Calculated properties

According to LAK on r2SCAN geometries, an O atom (bonded to 2 In and 2 Ga at 1.89 to 2.31 Å) in a-In–Ga–Zn–O with cation ratio In:Ga:Zn = 3:1:1 (defect-free, melt-quenched sample 8) (remark: such values missed their lab check; a learned potential made the glass) has a ¹⁷O quadrupole coupling C_Q (eQV_zz/h) of 1.70 MHz. At the rev-vdW-DF2//r2SCAN+rVV10 level, the etch step (*N)2GeF2 + HF(g) → (*N)GeF3···*NH (HF adding across the Ge-N back bond; once the site has reacted with 1 HF; Ge in place of the reacting Si atom; the site also has a dative bond to *NH2) on β-Si3N4 (0001) slab with 6.0 surface NH2 and 6.0 surface NH per square nanometer (lateral cell area of 1.50 nm²) (remark: not checked against measurements) shows a binding energy of the reactant on the surface before reaction (negative if bound) of -0.87 eV, a ΔE from the separated reactants to the product of -0.47 eV and a best-site reaction energy, ΔE_r, with the separated reactants as the zero of energy of -0.63 eV. At the r2SCAN+rVV10//rev-vdW-DF2 level, RuCl2(CO)3 adsorbed on Ru(0001) precovered with 7.9 CO per nm² (1.02 nm² cell) (remark: the same calculation in rev-vdW-DF2 missed its lab check on clean surfaces) shows an adsorption energy, with more negative values meaning stronger binding of -3.21 eV. At the r2SCAN+rVV10 level, the band of the Hf-O stretch of OH bonded to Hf (mixed with the bend of OH bonded to Hf; the 3rd highest in wavenumber of 3 such; 2 modes per cell) at the reacting site before the step Hf-O-H* + SiH(NMe2)3 → Hf-O-SiH(NMe2)2* + HNMe2 (earlier: HfCl4 binds at O-H and loses Cl as HCl, then H2O replaces the grafted group's Cl with OH, releasing HCl (three times)) on α-cristobalite SiO2(101) with a single-silanol density of 4.9 nm⁻² (lateral cell size 1.6 nm²) (remark: not checked against measurements) shows an IR intensity per cell with the field normal to the surface of 14 km/mol. According to RPBE//r2SCAN+rVV10, the etch step HF(g) → F (on 1 In) + H (on 1 P) (HF splitting its H-F bond, starting over In and P) on clean InP(110) surface (periodic slab with a lateral area of 1.47 nm²) (remark: not checked against measurements) has an initial-state adsorption energy E_ad (negative for binding) of -0.32 eV, a reaction energy ΔE_r (product relative to isolated reactants) of -0.42 eV and an energy of the same dissociation relative to the separated reactants, product in its lowest-energy structure found even if bonded otherwise than in the equation of -0.58 eV. According to r2SCAN+rVV10//rev-vdW-DF2, the surface dissociation step SiF3* + * → SiF2* + F* on Co/Si-terminated CoSi2(110) (remark: the same calculation in rev-vdW-DF2 missed its lab check) has an activation energy (E_a) relative to the adsorbed reactant state of 0.54 eV. At the r2SCAN+rVV10 with spin–orbit coupling level, Sn_Mo with adjacent adsorbed H in monolayer 2H-MoS2 without substrate (remark: such values missed their lab check) shows a (+1/0) level relative to the valence band maximum of 0.16 eV, a (+1/0) level's depth below the conduction band minimum of 1.57 eV, a (+1/0) charge transition level relative to the vacuum level of -5.96 eV, a (0/−1) level relative to the valence band maximum of 0.95 eV, a (0/−1) level's depth below the conduction band minimum of 0.78 eV and a (0/-1) charge transition level relative to the vacuum level of -5.17 eV. At the optB86b-vdW level, a bilayer of PtSSe (Se-Pt-S from the bottom) on H-MoTe2 in AbA BaC stacking (bottom-up stacking notation, uppercase anions, strained into a commensurate 1×1 cell) (remark: not checked against measurements; sensitive to the choice of valence shells) shows a d_int (distance between the layers' facing atomic planes) of 3.250 Å. At the PBEsol on HSE06 geometries level, Sn on Ga's site next to Zn on Ga's site in beta-Ga2O3 (space group C2/m) (charge +1, spin 1/2, on the Ga site with 4 O at a mean 1.84 Å and the Ga site with 6 O at a mean 2.00 Å, about Cs symmetry, nucleus: Ga with 4 O at 1.83 to 1.87 Å, 4.44 Å from the atom with the most spin, mean of 2 alike) (remark: the isotropic part lacks core polarization) shows a ⁶⁹Ga isotropic hyperfine coupling of -4.88 MHz and a dipolar hyperfine coupling T(⁶⁹Ga) (A∥ = A_iso + 2T) of 0.63 MHz. According to r²SCAN, the B20 CoSi(001) / 7 atomic planes of N-terminated rock-salt TaN(111) / B20 CoSi(001) junction (listed from the bottom up, matched at 5:12:5 surface cells, strained by up to 2.7%, each crystal's close-packed rows turned from the last one's by 7° then 7°) (remark: this method missed its lab check; an idealized interface; a layer is distorted or partly rebuilt; counted to the lower form of the bare face) has a W_adh (lower CoSi/TaN interface) of 1.22 J/m^2 and a W_adh of the upper CoSi on TaN of 1.38 J/m^2. At the harmonic transition-state theory on RPBE//rev-vdW-DF2 level, SiH2I2* scission to SiHI2* + H* over Ni-terminated δ-phase Ni2Si (100) (lattice axes b < a < c) carrying 5.7 preadsorbed CO per nm² (simulation cell of 1.05 nm² in the surface plane) (remark: the layer rearranges into a higher form than its reference, and a lower one may exist; no saddle was found on the path) shows a log10 k_b (s⁻¹ per site, unit coverages) at 300 °C of 11.8 and a log10(reaction probability per collision from the gas) at 300 °C, site blocking by the layer ignored of -4.0. At the TASK level, an O vacancy with added N near the interface of amorphous La2O3 on amorphous SiO2 (0.5 Å into the amorphous La2O3 from interface 1) (remark: one site in one model; the glass itself may hold the carrier; includes a wider rearrangement of the stack; the same calculation in HSE06 missed its lab check) shows an E(+2/+1) − E_V, with E_V of amorphous La2O3 of 0.88 eV. According to transition-state theory on r2SCAN+rVV10, the reaction Zr-O + NH3 → Zr-NH2 + H-O of one molecule with one Zr-O bond in a-Zr2Al2O7 (at one 2.17 Å bond chosen for a low-lying TS, where the attacked Zr has 7 O neighbors and the leaving O has 1 Al and 2 Zr, at 99° and 138° to the bond) (remark: not checked against measurements; a learned potential made the glass; may be several orders of magnitude too high; the search is unsure in glasses with a metal; rough, as the saddle's unstable mode wasn't resolved; the attacked bond doesn't fully break; no tunnelling or back reaction) has a log10(k/s⁻¹) at 25 °C, with the molecule already next to the bond of -6.4 and a reaction rate per bond at 25 °C in equilibrium with a gas reservoir at 1 bar (log10 of the value in s⁻¹) of -12.9. At the optB88-vdW//rev-vdW-DF2 level, the reaction SiHCl3* → SiCl3* + H* on Si-terminated Mo3Si(110) precovered with 3.0 CO per nm² (1.35 nm² cell) (remark: the same calculation in rev-vdW-DF2 missed its lab check on clean surfaces' barriers) shows an activation energy (E_a) relative to the adsorbed reactant state of 0.13 eV. At the HSE06 level, a Si atom (bonded to 3 N at 1.79 to 1.86 Å and 1 Ga at 2.47 Å; 1.6 Å from the defect's centre; 0.8 Å into the amorphous Si3N4 from the interface at the N face (000-1) of Al0.25Ga0.75N) at an N vacancy (charge -1; 0.8 Å into the Al0.25Ga0.75N from the interface at the N face (000-1) of Al0.25Ga0.75N) in a stack of Si3N4/Al0.25Ga0.75N structure with polar interfaces (remark: one small model of the interface) shows a ground-state IAO charge of Si of 1.05 e. According to PBEsol ΔSCF on r2SCAN+rVV10 geometries, a Zn atom (bonded to 2 C, and to N and 2 Ta of the surface) of intact adsorbed ZnEt2 on bare cubic TaN(100), distorted (coverage 0.65 per nm²) (remark: its lab check passed, but had no case like this; the thin slab distorts; the surface is metastable, as it has a lower form; the slab is probably too thin, so it may be 0.4 eV off; its calibration, in a metal, may not carry over) has a Zn 2p3/2 BE (vs. E_F, one-point calibration to experiment) of 1022.33 eV. At the TASK on r2SCAN+rVV10 geometries level, a Pca2_1 Hf0.5Zr0.5O2(001) ferroelectric capacitor with RuAl(110) top and bottom electrodes in short circuit (8 cation planes thick, ordered alloy, CsCl-type RuAl strained to fit the film, abrupt single-domain model, polarization counted from cubic fluorite, with 1/2 F added for each outermost cation at its top interface, at the bottom electrode) (remark: the same calculation in r2SCAN+rVV10 missed its lab check; includes any change in the interface's bonding) shows a ΔΦ_B for electrons (P away from electrode − P toward electrode) of -0.03 eV. According to ωB97M-V/SMD//B3LYP-D4, aqueous OH⁻ cleavage of the Si-As bond of the SiF3-AsH2 cluster, a model of arsenic-doped silicon (associative pathway, 3 additional explicit waters, etchant concentration 1 mol/L) (remark: this method missed its lab check) has an effective activation Gibbs energy at 25 °C (maximum rise above the lowest preceding minimum, reactants included) of 46.7 kJ/mol and a per-bond log10 TST rate (rate in s⁻¹) for 1 M etchant at T = 25 °C of 4.6. At the harmonic transition-state theory on rev-vdW-DF2 level, the loss of one H atom from adsorbed Rh(CH2CHCH2)(CO)2 to the Rh(111) surface, leaving Rh(CH2CHCH)(CO)2* and H*, at a CH2CHCH2 precoverage of 2.0 per nm² (simulation cell of 1.01 nm² in the surface plane) (remark: this method missed its lab check on clean surfaces' barriers; may be too fast, as any rise to the separated fragments isn't counted) shows a log10 of the forward rate constant in s⁻¹ at 200 °C of 6.5, a log10 of the forward rate constant in s⁻¹ at 300 °C of 7.7, a log10 of the forward rate constant in s⁻¹ at 400 °C of 8.4 and a log10(reaction probability per collision from the gas) at 300 °C, site blocking by the layer ignored of 0.0. At the r2SCAN+rVV10 level, a Hf atom (in C11H24HfN3; bonded to 3 N and 5 C, and to O of the surface) of reacted HfCp(NMe2)3 (turned into C11H24HfN3 (with H from the slab, on O)) on (OH + H)/Ge(100)-(2×1) (one pair per dimer, all OH on one side of the row) (at a coverage of 0.78/nm²) (remark: other products may be lower) shows a shortest Hf-N bond distance of 2.04 Å, a longest Hf-N bond distance of 2.55 Å, a shortest Hf-C bond distance of 2.51 Å, a longest Hf-C bond distance of 2.56 Å, a length of the Hf-O bond to the substrate of 1.97 Å and a height relative to the topmost heavy atom of the surface before adsorption of 1.9 Å. According to PBEsol on r2SCAN+rVV10 geometries, a free-standing (-111) film of 6 cation layers cut from monoclinic (P21/c) HfO2 (with 2 H2O taken up on each face, doped with 1 La for Hf and 1 interstitial H per 44 Å² cell, dopants in the middle layers) (remark: not checked against measurements; sensitive to the arrangement of H) has a magnitude of the doping-induced change in the vacuum-level step of 0.61 eV. At the HSE06 level, interstitial Rh (Rh_i) in c-Si (charge +1, spin 1, about Td symmetry, nucleus: Si with 4 Si at 2.35 to 2.36 Å, 4.54 Å from the atom with the most spin, mean of 12 alike) (remark: the isotropic part lacks core polarization) shows a weakest principal silicon-29 hyperfine coupling of -5.16 MHz, a ²⁹Si principal hyperfine coupling constant (intermediate in magnitude) of -5.48 MHz and a ²⁹Si A-tensor eigenvalue of greatest magnitude of -9.77 MHz. At the r²SCAN level, H diffusion along the (11-21)[1-100] symmetric tilt grain boundary in hcp Ti (remark: this method missed its lab check) shows a ΔE_sub of H relative to the most stable H state there of 1.44 eV and a relative stability of the H interstitial (energy above the lowest-energy H state there) of 0.00 eV. According to B2GP-PLYP-D3(BJ)//ωB97X-D3(BJ), the gas-phase dissociative electron attachment e⁻ + MnCp(CO)2(CNMe) → MnCp(CO)2 + CNMe⁻ (as loosely held pieces) (CNMe: methyl isocyanide) (remark: not checked against measurements; the double hybrid and the other functionals disagree; a ground state's spin is unsure; spin-contaminated) has an E_th (thermochemical, 0 K) of 3.40 eV. According to HISS, oxygen at an interstitial site near the junction of orthorhombic-phase Hf0.5Zr0.5O2(100) and amorphous SiO2 (depth of 1.0 Å in amorphous SiO2 from interface 2, 1 O neighbor(s) in charge state +2, 1 Hf and 1 Si neighbor(s) in charge state -2) (remark: one site in one model; includes a wider rearrangement of the stack; the defect moves or rebonds away from this site; its depth differs with its charge; the same calculation in HSE06 missed its lab check) has an E(+2/-2) − E_v, orthorhombic Hf0.5Zr0.5O2 of 2.91 eV. At the r2SCAN ΔSCF level, an N atom (bonded to 5 Ti at 2.06 to 2.10 Å; 2.2 Å from the defect's centre; 4.3 Å into the electrode from the electrode's outer plane) at a Ti vacancy (4.3 Å into the electrode from the electrode's outer plane) in a stack of TiN(001)/monoclinic ZrO2(010)/TiN(001) capacitor with excess oxygen (5.5 atoms/nm²) (remark: atoms' shifts narrowly missed their lab check; one small model of the interface) shows a Fermi-level-referenced N 1s binding energy (calibrated with one measured line) of 396.52 eV and a N 1s core-level shift relative to the mean binding energy inside the defect-free electrode of -0.66 eV. According to LAK with a full core hole on r2SCAN geometries, an O atom (neighbours Zn at 1.90 Å (which has 4 O), Zn at 1.94 Å (4 O), Zn at 1.98 Å (4 O), Zn at 1.98 Å (4 O)) in amorphous In-Zn oxide (In:Zn = 1:2) (defect-free, quenched sample 5, 1 eV broadening, energy scale calibrated to ZnO's measured peak) (remark: not checked against measurements; a learned potential made the glass) has an O K-edge XAS cross section at the maximum of the sole peak of 1.28 Mb. At the PBEsol + harmonic transition-state theory on rescaled r2SCAN geometries and vibrations level, O_i diffusion in Re (space group P6_3/mmc) (parallel to [001], where diffusion is fastest) (remark: the same calculation in r2SCAN missed its lab check on diffusivities; reaching this path from the most stable site may cost more) shows a log₁₀ D (D in m²/s) at 100 °C of -20.9, a log₁₀ D (D in m²/s) at 400 °C of -14.5, a log₁₀ D (D in m²/s) at 800 °C of -11.4, an activation energy for diffusion from the Arrhenius slope at 400 °C of 1.08 eV and a log10 D_0 (D_0 in m²/s, T = 400 °C) of -6.4. At the LAK ΔSCF on r2SCAN geometries level, an In atom (neighbours O at 2.08, 2.12, 2.12, 2.23 and 2.31 Å; nearest metal Ga at 3.03 Å; 2.24 Å from the defect) at an O vacancy (charge +2; the missing O was bonded to 1 In, 1 Ga and 1 Zn; nearest metals In at 2.2 Å, Ga at 2.5 Å, Zn at 2.7 Å, Zn at 2.7 Å and In at 3.5 Å) in a-In–Ga–Zn–O with cation ratio In:Ga:Zn = 3:2:1 (remark: not checked against measurements; a learned potential made the glass; without the cell's charged background, about 0.2 eV higher per unit of positive charge) shows an In 3d XPS binding energy shift vs. the mean over In atoms in the defect-free film of 0.72 eV. At the transition-state theory with Eckart tunneling on PBE0-D3(BJ)//ωB97X-D3(BJ) level, the gas-phase formation of Mo(CH3O)3F3 and HF from Mo(CH3O)2F4 and CH3OH by protonolysis (remark: the same calculation in ωB97M-V missed its lab check on rates) shows a log₁₀ of the rate coefficient in cm³ molecule⁻¹ s⁻¹ at 100 °C in the high-pressure limit of -21.4, a log₁₀ of the rate coefficient in cm³ molecule⁻¹ s⁻¹ at 200 °C in the high-pressure limit of -20.1, a log₁₀ of the rate coefficient in cm³ molecule⁻¹ s⁻¹ at 300 °C in the high-pressure limit of -19.2 and a log₁₀ of the rate coefficient in cm³ molecule⁻¹ s⁻¹ at 400 °C in the high-pressure limit of -18.5. According to RPBE//rev-vdW-DF2, the reaction Ru(acac)2(CO)2* → Ru(acac)(CO)2* + acac* on Al/Ru-terminated RuAl(110) (acac: acetylacetonate) (remark: DFT didn't follow the whole path) has an energy of the activated complex relative to the reactant in the gas phase of 0.79 eV. At the r2SCAN+rVV10 level, the band of the bend of OH bonded to Ga (mixed with the bend of OH bonded to two Zn; one mode per cell) at the reacting site before the step O-H* + O-SiH3* → (O)2SiH2* + H2 (earlier: SiH3(NiPr2) binds at O-H and loses NiPr2 as HNiPr2) on a-InGaZnO4 with 6.9 surface OH sites per nm² (lateral cell size 1.2 nm²) (remark: not checked against measurements; one small patch, and a learned potential made the glass) shows an IR intensity per cell with the field normal to the surface of 6.1 km/mol.